Relaxed structures from a DFT study of Al on C's site next to Ge on C's site in C (Fd-3m)

They can include metastable forms and reference structures, such as a clean host or a free molecule. Learned potentials proposed many of the starting structures, and made any amorphous part.

A periodic cell (AlC254Ge, charge +1), relaxed in HSE06:
256
Lattice="-7.0907 7.0907 7.0907 7.0907 -7.0907 7.0907 7.0907 7.0907 -7.0907" pbc="T T T"
C 7.085 5.307 -5.306
C 5.316 7.085 -5.311
C 6.202 4.425 -4.425
C 9.708 4.465 -4.437
C 4.433 6.203 -4.429
C 7.963 6.209 -4.426
C 6.199 7.975 -4.426
C 4.429 9.745 -4.426
C 10.574 3.603 -3.564
C 7.086 3.543 -3.542
C 5.317 5.317 -3.543
C 8.838 5.337 -3.545
C 3.551 7.097 -3.545
C 7.083 7.094 -3.543
C 3.548 10.629 -3.543
C 6.202 2.659 -2.659
C 9.729 2.662 -2.656
C 4.434 4.431 -2.659
C 7.966 4.435 -2.658
C 2.673 6.219 -2.662
C 6.2 6.205 -2.658
C 4.433 7.979 -2.658
C 2.659 9.746 -2.658
C 7.086 1.775 -1.774
C 1.811 3.535 -1.782
C 5.318 3.545 -1.773
C 8.849 3.549 -1.769
C 3.55 5.322 -1.774
C 7.085 5.318 -1.773
C 1.776 7.096 -1.774
C 5.317 7.092 -1.773
C 3.546 8.863 -1.773
C 10.574 1.754 -1.715
C 6.202 0.893 -0.893
C 9.708 0.88 -0.853
C 4.434 2.659 -0.886
C 7.966 2.659 -0.883
C 2.666 4.436 -0.882
C 6.201 4.43 -0.887
C 9.728 4.439 -0.879
C 0.89 6.212 -0.882
C 4.434 6.208 -0.883
C 7.972 6.205 -0.892
C 2.661 7.98 -0.883
C 2.659 11.518 -0.892
C 0.892 13.274 -0.879
C 0.942 2.594 -0.829
C 11.445 2.659 -0.835
C 7.085 0.012 -0.011
C 10.626 -0.01 0.013
C 1.805 1.744 0.034
C 5.317 1.774 -0.001
C 8.838 1.772 0.019
C 12.399 1.764 0.011
C -0.011 3.535 0.04
C 3.55 3.544 0.004
C 7.085 3.544 0
C 10.592 3.545 0.038
C 1.773 5.319 0.001
C 5.32 5.315 -0.003
C 8.853 5.32 0.002
C -0.002 7.096 0.004
C 3.55 7.096 0.007
C 1.769 8.866 -0.003
C 1.774 12.399 0.002
C -0.001 14.138 0.038
C 2.655 -0.883 0.884
C 9.746 -0.889 0.89
C 0.886 0.87 0.904
C 4.433 0.889 0.886
C 7.963 0.891 0.891
C 11.514 0.879 0.896
C -0.899 2.647 0.902
C 2.673 2.656 0.901
C 6.2 2.66 0.887
C 9.724 2.658 0.91
C 0.89 4.436 0.894
C 4.434 4.435 0.89
C 7.972 4.426 0.887
C -0.89 6.219 0.901
C 2.664 6.21 0.892
C 6.209 6.195 0.877
C 0.889 7.98 0.89
C 4.443 7.989 0.896
C -0.886 9.746 0.887
C 2.649 9.755 0.877
C 0.88 11.518 0.887
C -0.888 13.27 0.91
C 3.535 -1.76 1.764
C 1.771 -0.003 1.781
C 5.316 0.007 1.767
C 8.862 0.008 1.77
C -0.001 1.766 1.782
C 3.551 1.773 1.78
C 7.083 1.774 1.777
C 10.63 1.772 1.78
C -1.78 3.545 1.782
C 1.776 3.544 1.778
C 5.317 3.545 1.774
C 8.852 3.541 1.785
C -0.002 5.322 1.778
C 3.55 5.325 1.779
C 7.095 5.305 1.77
C -1.773 7.097 1.78
C 1.779 7.096 1.779
C 5.342 7.087 1.769
C -0.001 8.863 1.774
C 3.541 8.888 1.769
C -1.772 10.629 1.777
C 1.759 10.641 1.77
C 7.976 -0.869 2.643
C 4.424 -0.877 2.652
C 2.657 0.889 2.661
C 6.199 0.892 2.658
C 9.748 0.888 2.662
C 0.885 2.659 2.662
C 4.433 2.66 2.662
C 7.969 2.658 2.666
C -0.887 4.431 2.662
C 2.661 4.435 2.662
C 6.204 4.427 2.66
C 9.754 4.419 2.664
C -2.657 6.203 2.661
C 0.889 6.208 2.662
C 4.443 6.214 2.672
C 8.009 6.164 2.653
C -0.886 7.979 2.662
C 2.668 7.989 2.672
C -2.655 9.745 2.658
C 0.881 9.751 2.66
C 5.308 -1.763 3.537
C 8.896 -1.739 3.517
C 3.539 0.007 3.545
C 7.09 0.009 3.539
C -1.773 1.773 3.547
C 1.771 1.774 3.546
C 5.317 1.774 3.546
C 8.861 1.773 3.547
C -0.001 3.545 3.546
C 3.546 3.545 3.546
C 7.088 3.541 3.548
C -1.772 5.317 3.546
C 1.769 5.315 3.548
C 5.32 5.312 3.549
C 8.881 5.294 3.545
C 7.147 7.03 3.527
C -3.539 7.085 3.545
C -0.001 7.092 3.546
C -1.772 8.864 3.546
C 1.766 8.866 3.549
C -3.537 10.636 3.539
C 3.541 7.087 3.57
C 4.354 -2.608 4.432
C 8.033 -2.602 4.367
C 2.633 -0.863 4.431
C 6.192 -0.871 4.42
C 0.878 0.893 4.431
C 4.429 0.892 4.428
C 7.976 0.889 4.432
C -0.887 2.659 4.431
C 2.659 2.66 4.429
C 6.204 2.658 4.432
C -2.654 4.425 4.431
C 0.884 4.43 4.429
C 4.431 4.427 4.433
C 7.98 4.421 4.432
C -4.409 6.179 4.431
C -0.886 6.205 4.429
C 2.649 6.195 4.438
C 6.206 6.185 4.435
C -2.655 7.975 4.428
C 0.881 7.977 4.433
C -4.417 9.738 4.42
C 4.351 7.897 4.586
Al 6.773 -3.862 5.002
C 3.501 -1.735 5.318
C 7.08 -1.733 5.308
C 1.761 0.012 5.314
C 5.311 0.009 5.318
C -0.003 1.775 5.314
C 3.548 1.774 5.311
C 7.089 1.773 5.318
C -1.771 3.543 5.314
C 1.772 3.544 5.313
C 5.32 3.541 5.316
C 8.863 3.54 5.317
C -3.534 5.307 5.314
C -0.002 5.318 5.313
C 3.541 5.305 5.323
C 7.094 5.304 5.322
C -5.281 7.047 5.318
C -1.772 7.094 5.311
C 1.759 7.087 5.323
C -3.537 8.857 5.318
C 5.086 -3.484 5.38
C 5.299 7.03 5.376
C 4.414 -0.869 6.205
C -0.886 0.887 6.2
C 2.663 0.891 6.192
C 6.204 0.889 6.204
C -2.66 2.66 6.2
C 0.889 2.659 6.194
C 4.437 2.658 6.198
C 7.975 2.656 6.203
C -0.887 4.435 6.194
C 2.659 4.426 6.2
C 6.204 4.421 6.208
C -2.655 6.209 6.192
C 0.88 6.205 6.2
C 4.425 6.164 6.238
C -4.415 7.96 6.205
C 6.139 -2.602 6.261
C 6.204 7.9 6.256
C 5.289 -1.739 7.124
C 0.004 -0.004 7.078
C 3.541 0.008 7.09
C -1.771 1.775 7.085
C 1.791 1.772 7.067
C 5.319 1.773 7.09
C 0.003 3.549 7.077
C 3.556 3.541 7.08
C 7.089 3.54 7.091
C -3.55 3.55 7.078
C -1.774 5.337 7.067
C 1.774 5.32 7.081
C 5.317 5.294 7.11
C -3.538 7.087 7.09
C 0.919 0.88 7.937
C -2.666 4.465 7.937
C 4.414 -2.659 7.995
C 2.661 -0.889 7.974
C 4.434 0.888 7.976
C -0.884 2.662 7.958
C 2.681 2.658 7.952
C 0.892 4.439 7.957
C 4.436 4.419 7.982
C -0.888 6.227 7.952
C 0.057 1.754 8.803
C 1.81 3.545 8.82
C -1.792 3.603 8.803
C -0.001 5.356 8.82
C 3.541 -1.774 8.872
C 1.785 -0.01 8.854
C 3.552 1.772 8.858
C 3.553 5.317 8.86
C -0.733 0.806 9.67
C 2.668 0.879 9.743
C 0.937 2.659 9.673
C -2.74 2.813 9.67
C 2.676 4.432 9.733
C -0.887 4.483 9.673
C 0.061 3.607 10.405
C 1.782 1.764 10.627
Ge -1.614 1.932 10.796
C 0.937 0.809 11.523
C 0.061 1.541 12.471

A periodic cell (AlC254Ge, net moment 1 μB), relaxed in HSE06:
256
Lattice="-7.0907 7.0907 7.0907 7.0907 -7.0907 7.0907 7.0907 7.0907 -7.0907" pbc="T T T"
C 7.088 7.048 -7.049
C 6.204 6.179 -6.179
C 7.085 5.307 -5.305
C 5.317 7.086 -5.31
C 6.203 4.425 -4.424
C 9.711 4.464 -4.434
C 4.434 6.205 -4.428
C 7.964 6.21 -4.426
C 6.201 7.977 -4.427
C 4.431 9.747 -4.427
C 10.581 3.598 -3.561
C 7.086 3.543 -3.542
C 5.318 5.317 -3.543
C 8.84 5.337 -3.545
C 3.554 7.101 -3.544
C 7.083 7.095 -3.543
C 3.549 10.629 -3.543
C 6.202 2.659 -2.659
C 9.733 2.661 -2.656
C 4.433 4.431 -2.659
C 7.968 4.435 -2.658
C 2.677 6.224 -2.662
C 6.201 6.205 -2.658
C 4.435 7.981 -2.659
C 2.659 9.747 -2.658
C 7.086 1.775 -1.774
C 1.797 3.537 -1.78
C 5.318 3.543 -1.774
C 8.851 3.549 -1.769
C 3.549 5.321 -1.774
C 7.086 5.317 -1.774
C 1.775 7.095 -1.774
C 5.317 7.091 -1.773
C 3.545 8.863 -1.773
C 10.581 1.757 -1.72
C 6.203 0.893 -0.893
C 9.711 0.884 -0.853
C 4.433 2.659 -0.886
C 7.968 2.659 -0.883
C 2.662 4.433 -0.885
C 6.201 4.426 -0.891
C 9.731 4.439 -0.879
C 0.886 6.208 -0.885
C 4.433 6.204 -0.886
C 7.973 6.205 -0.892
C 2.658 7.979 -0.886
C 2.659 11.519 -0.892
C 0.892 13.277 -0.879
C 0.94 2.602 -0.831
C 11.456 2.668 -0.833
C 7.085 0.013 -0.01
C 10.628 -0.007 0.013
C 1.812 1.757 0.04
C 5.318 1.775 -0.001
C 8.84 1.773 0.02
C 12.402 1.766 0.012
C -0.009 3.537 0.025
C 3.549 3.543 0.004
C 7.086 3.543 0
C 10.593 3.543 0.042
C 1.771 5.317 -0.001
C 5.32 5.307 -0.011
C 8.854 5.32 0.002
C -0.003 7.095 0.004
C 3.547 7.093 0.001
C 1.761 8.866 -0.011
C 1.774 12.401 0.002
C 2.656 -0.883 0.885
C 6.204 -0.861 0.861
C 9.747 -0.888 0.89
C 0.889 0.874 0.905
C 4.434 0.889 0.888
C 7.964 0.892 0.892
C 11.517 0.881 0.896
C -0.895 2.651 0.899
C 2.677 2.655 0.906
C 6.201 2.66 0.887
C 9.724 2.659 0.912
C 0.886 4.433 0.89
C 4.433 4.431 0.886
C 7.973 4.426 0.887
C -0.891 6.224 0.906
C 2.66 6.206 0.889
C 6.206 6.181 0.864
C 0.885 7.979 0.886
C 4.437 7.983 0.885
C -0.887 9.747 0.887
C 2.635 9.752 0.864
C 0.879 11.519 0.887
C 7.088 -1.731 1.73
C 5.34 7.063 1.746
C 3.517 8.886 1.746
C 3.537 -1.76 1.766
C 1.772 -0.002 1.782
C 5.317 0.008 1.768
C 8.862 0.009 1.771
C -0.001 1.768 1.781
C 3.554 1.774 1.783
C 7.083 1.774 1.777
C 10.63 1.773 1.781
C -1.778 3.546 1.781
C 1.775 3.543 1.777
C 5.317 3.544 1.774
C 8.852 3.541 1.786
C -0.003 5.321 1.777
C 3.547 5.319 1.775
C 7.095 5.304 1.769
C -1.772 7.101 1.783
C 1.773 7.093 1.775
C -0.002 8.863 1.774
C -1.772 10.629 1.777
C 1.758 10.641 1.769
C 7.98 -0.868 2.647
C 4.426 -0.877 2.654
C 2.659 0.889 2.663
C 6.201 0.891 2.659
C 9.75 0.889 2.662
C 0.885 2.659 2.662
C 4.435 2.659 2.664
C 7.969 2.658 2.666
C -0.887 4.431 2.662
C 2.658 4.431 2.661
C 6.204 4.427 2.659
C 9.754 4.42 2.665
C -2.657 6.205 2.663
C 0.885 6.204 2.661
C 4.437 6.203 2.666
C 8.009 6.167 2.657
C -0.887 7.981 2.664
C 2.657 7.983 2.666
C -2.655 9.747 2.659
C 0.881 9.751 2.659
C 5.311 -1.761 3.539
C 8.903 -1.733 3.531
C 3.54 0.008 3.546
C 7.09 0.008 3.542
C -1.772 1.774 3.548
C 1.771 1.775 3.546
C 5.318 1.774 3.547
C 8.861 1.773 3.548
C -0.003 3.543 3.546
C 3.545 3.544 3.546
C 7.088 3.542 3.548
C -1.771 5.317 3.546
C 1.761 5.307 3.548
C 5.319 5.311 3.547
C 8.882 5.295 3.546
C 7.142 7.036 3.53
C -3.538 7.086 3.546
C -0.002 7.091 3.546
C -1.772 8.864 3.547
C 1.765 8.865 3.547
C -3.538 10.636 3.542
C 3.517 7.063 3.569
C 4.366 -2.606 4.441
C 8.031 -2.604 4.375
C 2.633 -0.861 4.432
C 6.196 -0.874 4.425
C 0.879 0.893 4.431
C 4.431 0.891 4.429
C 7.976 0.889 4.432
C -0.887 2.659 4.431
C 2.659 2.66 4.43
C 6.203 2.658 4.432
C -2.653 4.425 4.431
C 0.88 4.426 4.43
C 4.431 4.427 4.433
C 7.979 4.423 4.432
C -4.407 6.179 4.432
C -0.887 6.205 4.43
C 2.635 6.181 4.435
C 6.206 6.188 4.434
C -2.655 7.977 4.429
C 0.881 7.977 4.433
C -4.42 9.742 4.425
C 4.316 7.862 4.578
Al 6.62 -4.016 4.848
C 3.502 -1.731 5.316
C 7.082 -1.748 5.31
C 1.761 0.013 5.314
C 5.313 0.008 5.319
C -0.003 1.775 5.315
C 3.549 1.774 5.312
C 7.088 1.773 5.316
C -1.771 3.543 5.315
C 1.771 3.543 5.314
C 5.32 3.542 5.317
C 8.862 3.541 5.317
C -3.533 5.307 5.314
C -0.003 5.317 5.314
C 3.54 5.304 5.323
C 7.093 5.307 5.322
C -5.278 7.048 5.316
C -1.772 7.095 5.312
C 1.758 7.086 5.323
C -3.538 8.859 5.319
C 5.301 7.036 5.371
C 5.098 -3.414 5.45
C 4.418 -0.868 6.208
C -0.886 0.886 6.2
C 2.663 0.892 6.193
C 6.203 0.889 6.204
C -2.66 2.66 6.2
C 0.889 2.659 6.196
C 4.438 2.658 6.198
C 7.971 2.657 6.199
C -0.887 4.435 6.196
C 2.659 4.426 6.201
C 6.204 4.423 6.208
C -2.654 6.21 6.193
C 0.879 6.205 6.201
C 4.428 6.167 6.237
C -4.414 7.965 6.208
C 6.147 -2.604 6.26
C 6.212 7.912 6.258
C 5.302 -1.733 7.131
C 0.004 -0.005 7.077
C 3.543 0.009 7.091
C -1.772 1.774 7.084
C 1.791 1.773 7.068
C 5.319 1.773 7.09
C 0.003 3.549 7.08
C 3.558 3.541 7.08
C 7.088 3.541 7.09
C -3.551 3.55 7.077
C -1.773 5.337 7.068
C 1.774 5.32 7.083
C 5.317 5.295 7.11
C -3.538 7.089 7.091
C 0.918 0.884 7.94
C -2.662 4.464 7.94
C 4.418 -2.655 7.996
C 2.662 -0.888 7.976
C 4.434 0.889 7.978
C -0.885 2.661 7.961
C 2.683 2.659 7.952
C 0.892 4.439 7.959
C 4.436 4.42 7.983
C 0.052 1.757 8.809
C 1.813 3.543 8.821
C -1.789 3.598 8.809
C 3.543 -1.773 8.872
C 1.785 -0.007 8.856
C 3.552 1.773 8.859
C 3.553 5.318 8.862
C -0.741 0.771 9.635
C -2.775 2.805 9.635
C 2.668 0.881 9.745
C 0.939 2.668 9.685
C 2.677 4.435 9.738
C -0.879 4.485 9.685
C 0.131 3.677 10.417
C 1.784 1.766 10.63
Ge -1.715 1.831 10.695
C 0.939 0.821 11.531
C 0.131 1.553 12.541

A periodic cell (AlC254Ge, charge -1), relaxed in r2SCAN:
256
Lattice="-7.1201 7.1201 7.1201 7.1201 -7.1201 7.1201 7.1201 7.1201 -7.1201" pbc="T T T"
C 6.239 6.223 -6.214
C 7.118 5.339 -5.331
C 5.341 7.12 -5.339
C 6.219 4.452 -4.447
C 9.752 4.484 -4.426
C 7.096 3.57 -3.559
C 5.332 5.344 -3.563
C 8.864 5.372 -3.555
C 3.566 10.671 -3.562
C 10.537 3.697 -3.426
C 2.678 2.672 -2.668
C 6.216 2.671 -2.67
C 4.445 4.448 -2.676
C 7.966 4.48 -2.661
C 6.216 6.24 -2.671
C 4.449 8.01 -2.674
C 2.678 9.778 -2.672
C 9.66 2.765 -2.615
C 3.564 1.778 -1.776
C 7.101 1.784 -1.777
C 10.555 1.845 -1.801
C 1.797 3.568 -1.775
C 5.332 3.558 -1.783
C 3.56 5.334 -1.792
C 7.095 5.356 -1.781
C 5.333 7.121 -1.787
C 3.56 8.892 -1.786
C 1.797 10.658 -1.781
C 8.815 3.607 -1.748
C 2.682 0.888 -0.88
C 6.222 0.891 -0.887
C 9.764 0.905 -0.897
C 0.929 2.681 -0.855
C 4.448 2.669 -0.887
C 7.973 2.683 -0.873
C 11.558 2.672 -0.901
C 2.674 4.449 -0.892
C 6.216 4.446 -0.894
C 9.769 4.467 -0.876
C 4.443 6.213 -0.911
C 8.002 6.236 -0.892
C 2.659 8.001 -0.908
C 6.228 8.01 -0.895
C 4.451 9.783 -0.892
C 3.567 -0.005 0.009
C 7.116 0.003 0
C 1.805 1.781 0.025
C 5.336 1.78 0.005
C 8.882 1.784 0.004
C 12.463 1.767 -0.001
C 0.001 3.565 0.013
C 3.562 3.56 0.004
C 7.099 3.559 0.01
C 10.673 3.562 0.001
C 1.772 5.332 -0.007
C 5.334 5.325 -0.016
C 3.55 7.087 -0.039
C 7.12 7.118 -0.009
C 1.744 8.895 -0.032
C 5.336 8.895 -0.009
C -0.003 10.671 0.001
C 3.564 10.663 0.006
C 0.058 -0.006 0.054
C 4.418 7.962 0.836
C 2.682 -0.897 0.903
C 6.233 -0.887 0.892
C 0.925 0.886 0.924
C 4.452 0.889 0.896
C 8.004 0.894 0.891
C 11.57 0.889 0.884
C -0.889 2.665 0.89
C 2.681 2.671 0.902
C 6.22 2.672 0.898
C 9.785 2.669 0.888
C 0.885 4.448 0.894
C 4.446 4.449 0.89
C 8.005 4.446 0.892
C 2.649 6.216 0.873
C 6.223 6.204 0.863
C 0.846 8.001 0.86
C 2.632 9.766 0.856
C 0.889 11.565 0.895
C 3.417 8.767 1.643
C 1.695 7.088 1.734
C 5.342 7.083 1.734
C 3.564 -1.786 1.797
C 7.143 -1.759 1.782
C 1.797 0.002 1.802
C 5.341 0 1.783
C 8.906 0.008 1.775
C 0.006 1.779 1.787
C 3.566 1.782 1.79
C 7.115 1.78 1.782
C 10.68 1.78 1.776
C 1.78 3.561 1.785
C 5.336 3.561 1.786
C 8.9 3.556 1.779
C -0.021 5.33 1.781
C 3.553 5.339 1.778
C 7.121 5.328 1.775
C -0.025 8.9 1.77
C 1.767 10.676 1.784
C 6.302 7.928 2.532
C 2.54 7.955 2.575
C 9.793 -2.666 2.667
C 6.271 -2.642 2.667
C 0.877 -0.874 2.68
C 4.451 -0.888 2.677
C 8.024 -0.876 2.666
C 11.568 -0.887 2.667
C -0.893 0.894 2.671
C 2.678 0.892 2.682
C 6.228 0.891 2.671
C 9.793 0.893 2.665
C 0.89 2.671 2.674
C 4.45 2.673 2.675
C 8.01 2.666 2.669
C 11.57 2.665 2.667
C -0.9 4.442 2.668
C 6.231 4.45 2.675
C 2.665 4.452 2.671
C -2.672 6.227 2.671
C 0.853 6.213 2.658
C 4.438 6.241 2.668
C -0.904 8.01 2.669
C -2.673 9.787 2.673
C 0.855 9.798 2.663
Ge 4.48 9.595 2.865
C 3.435 7.142 3.495
C 1.718 8.919 3.541
C 7.153 -3.528 3.578
C 5.336 -1.771 3.566
C 8.914 -1.766 3.559
C -0.01 0.011 3.561
C 3.56 0.006 3.568
C 7.12 0.004 3.557
C 10.682 0.004 3.556
C -1.781 1.781 3.558
C 1.781 1.784 3.563
C 5.339 1.782 3.56
C 8.901 1.777 3.556
C -0.005 3.558 3.56
C 3.56 3.565 3.561
C 7.126 3.553 3.562
C -1.785 5.335 3.56
C 1.762 5.336 3.556
C 5.343 5.341 3.573
C -3.556 7.116 3.562
C -0.019 7.117 3.556
C -1.788 8.898 3.562
Al 5.712 8.211 4.249
C 4.004 8.28 4.18
C 8.035 -2.648 4.45
C 9.794 -0.885 4.443
C 8.006 0.89 4.443
C -0.892 2.669 4.449
C 2.673 2.676 4.448
C 6.227 2.669 4.446
C 0.884 4.449 4.446
C -0.898 6.228 4.45
C 2.644 6.237 4.435
C 0.865 8.017 4.444
C 6.302 -4.312 4.533
C 4.418 -2.616 4.498
C 2.659 -0.872 4.459
C 6.228 -0.885 4.451
C 0.886 0.897 4.451
C 4.449 0.894 4.45
C -2.668 4.444 4.451
C 8.045 4.416 4.454
C 4.45 4.456 4.451
C 6.298 6.148 4.499
C -4.438 6.22 4.453
C -2.671 8.007 4.453
C 7.12 -1.771 5.342
C 1.774 0.011 5.341
C 5.333 0.007 5.339
C 8.894 -0.001 5.33
C 0 1.783 5.337
C 3.562 1.785 5.336
C 7.11 1.779 5.329
C -1.78 3.557 5.34
C 1.786 3.565 5.332
C 5.341 3.559 5.34
C -3.553 5.332 5.345
C -0.004 5.34 5.338
C 7.178 5.286 5.346
C 3.566 5.358 5.33
C -5.321 7.11 5.35
C -1.784 7.117 5.343
C 1.762 7.127 5.333
C 7.192 -5.299 5.397
C 5.342 -3.514 5.377
C 3.55 -1.741 5.373
C 5.539 6.937 5.523
C 4.443 -0.869 6.247
C 8.002 -0.888 6.224
C 2.674 0.898 6.226
C 6.216 0.891 6.22
C 0.904 2.675 6.217
C 4.448 2.673 6.228
C 7.997 2.66 6.215
C -4.438 4.437 6.238
C -0.887 4.448 6.227
C 6.239 4.434 6.238
C 2.676 4.461 6.222
C -6.199 6.214 6.246
C -2.666 6.226 6.235
C 0.884 6.234 6.226
C 4.477 6.217 6.243
C 6.298 -6.279 6.312
C 6.223 -2.642 6.257
C 1.772 -1.772 7.128
C 5.334 -1.764 7.135
C 3.56 0.012 7.126
C 7.095 0.001 7.105
C 1.794 1.781 7.107
C 5.332 1.783 7.116
C 0.023 3.558 7.099
C 3.561 3.564 7.118
C -5.323 5.329 7.131
C -1.778 5.338 7.122
C 1.785 5.347 7.113
C 5.337 5.317 7.143
C 3.566 7.131 7.103
C 4.446 -2.67 8.011
C 2.674 -0.888 8.011
C 6.216 -0.886 8.014
C 0.915 0.89 7.988
C 4.445 0.896 8.012
C -0.849 2.674 7.983
C 2.673 2.673 8.006
C 6.219 2.667 8.008
C -2.655 4.435 8.025
C 4.452 4.438 8.022
C 0.9 4.456 8.005
C 2.676 6.238 7.999
C 5.336 -3.566 8.899
C 3.562 -1.784 8.901
C 1.797 -0.005 8.893
C 5.332 0.003 8.903
C 0.033 1.763 8.869
C 3.561 1.783 8.9
C -1.658 3.6 8.86
C 1.784 3.562 8.898
C 5.333 3.555 8.906
C 3.561 5.342 8.896
C 2.681 -2.682 9.789
C 0.929 -0.925 9.78
C 2.678 0.888 9.788
C 0.896 2.668 9.792
C 0.072 -0.057 10.639
C 1.805 -1.805 10.679
C 1.796 1.783 10.677
C 3.561 3.56 10.677
C 0.932 0.89 11.57
